DFT results

* Sc6RuPd5 (Cmmm): r²SCAN ε<sub>1</sub> at 633 nm -3.3, optical dielectric constant (imaginary part, 633 nm) 8.5
* Ti<sub>8</sub>In (I4/mmm): r²SCAN ε<sub>1</sub> at 633 nm -2.8, optical dielectric constant (imaginary part, 633 nm) 23
* CaLa<sub>2</sub>Al (P4/mmm): r²SCAN ε<sub>1</sub> at 633 nm -7.9, optical dielectric constant (imaginary part, 633 nm) 16
* TmPdAl (Pnma): r²SCAN ε<sub>1</sub> at 633 nm -4.0, optical dielectric constant (imaginary part, 633 nm) 18
* CoNi<sub>2</sub>Al<sub>3</sub> (P4/mmm): r²SCAN ε<sub>1</sub> at 633 nm 0.08, optical dielectric constant (imaginary part, 633 nm) 8.7
* CrCo<sub>2</sub>Ir (Cmcm): r²SCAN ε<sub>1</sub> at 633 nm -2.4, optical dielectric constant (imaginary part, 633 nm) 47
* Ti<sub>2</sub>ZnAl<sub>3</sub> (Cmmm): r²SCAN ε<sub>1</sub> at 633 nm -1.7, optical dielectric constant (imaginary part, 633 nm) 22
* ordered Sr<sub>0.5</sub>Ca<sub>0.5</sub>Sn<sub>3</sub> (R-3m): r²SCAN ε<sub>1</sub> at 633 nm -18, optical dielectric constant (imaginary part, 633 nm) 30